Bi3S2ScSe2Te2, two-dimensional (2D) nanosheet; PBEsol (remark: doubtful); harmonic mean of the directional hole effective masses 0.696 m0
ordered YTa0.5Nb0.5O4 [#5]; r²SCAN+D3(BJ)-ATM; harmonic mean of the directional hole effective masses 1.825 m0; maximum zone-centre phonon frequency ω_max of the modelled cell 820.0 cm⁻¹; mixing enthalpy with respect to C2/c YTaO4 and C2/c YNbO4 0.359 meV/atom
ordered Na0.5Li0.5Ta0.5Nb0.5O3 [#146]; PW91 (remark: doubtful); harmonic mean of the directional hole effective masses 2.432 m0
In4AlGaP6 [P1]; PBEsol; harmonic mean of the directional hole effective masses 0.182 m0; mixing enthalpy with respect to Cm In2GaP3 and Cm In2AlP3 0.462 meV/atom